Calculations on Fr4I3Cl (Cmmm, No. 65) with r2SCAN+rVV10 yield an a-axis electron effective mass of 0.33 m_e, an electron effective mass along the b axis of 0.33 m_e and a me* along c of 0.34 m_e.

Calculations on Ca2Mg3Pt2In (Cm, No. 8) with r2SCAN yield an imaginary part of the interband dielectric function at 3 eV of 8.8 and an imaginary part of the interband dielectric function at 5 eV of 3.5.

With r2SCAN, we obtain for Mg2Ag3Zn2 (C2/m, No. 12) a number of 4d electrons per silver atom in filled states of 9.9, an occupied Ag 4d band centre relative to EF of -5.37 eV, a number of 3d electrons per zinc atom in filled states of 10 and an occupied Zn 3d band centre relative to EF of -7.81 eV.

With r2SCAN, we obtain for Mg3Au4Ga4 (Immm, No. 71) an unscreened free-carrier plasma energy ħω_p of 6.00 eV, a lowest of the three principal unscreened plasma energies of 5.27 eV, a lowest plasmon energy of 12.33 eV, a plasmonic FOM (−Re ε/Im ε) at 633 nm of 0.74, a solar absorptance of an opaque sample of 27 % and a T_vis of a 10 nm film of 22 %.

With r2SCAN, we obtain for Ni2PdPt8 (C2/m, No. 12) an average volume of nickel atoms by Bader partitioning of 9.8 Å3, an average volume of palladium atoms by Bader partitioning of 13.7 Å3 and an average volume of platinum atoms by Bader partitioning of 15.9 Å3.

With r2SCAN, we obtain for LiCa2CuN2 (P42/mnm) a basal-plane hole effective mass of 2.4 m_e and a c-axis hole effective mass of 18 m_e.

With r2SCAN, we obtain for ScPd2Zn (P4/mmm, No. 123) a dNN(Pd–Zn) of 2.71 Å and a dNN(Sc–Pd) of 2.79 Å.

With r2SCAN+rVV10, we obtain for HgAu2S2 (C2/m, No. 12) a hole eff. mass (3° from a) of 0.41 m_e, a m*h,b of 0.88 m_e and an effective mass of holes at 3° to the ab-plane normal of 4.4 m_e.